According to DFT-PBE, Ni2AlGe (No. 225) (with the lattice vectors of Ni2MnGe) has a lowest optical phonon at the zone centre (negative if imaginary) of 129.7 cm⁻¹.
According to MACE-MPA-0 (machine-learned potential), AuAsO2 (R-3m) has a lowest optical phonon at the zone centre (negative if imaginary) of -161.6 cm⁻¹.
At the DFT-PBE level, hcp Rh shows a lowest optical phonon at the zone centre (negative if imaginary) of 147.8 cm⁻¹.
At the PET-OMat-S (machine-learned potential) level, TiRuNbN3 (P3m1) shows a lowest optical phonon at the zone centre (negative if imaginary) of 109.2 cm⁻¹.